First-principles data

* tetrataenite (FeNi), (101) surface, slab: large: learned potential, on a structure that it relaxed and DFT didn't E_ads of COOH (MLIP energy and geometry, no DFT relaxation) -0.98 eV, E_ads of HCOO (MLIP energy and geometry, no DFT relaxation) -1.58 eV, MLIP adsorption energy difference (COOH minus HCOO) on an MLIP-relaxed structure without DFT relaxation 0.60 eV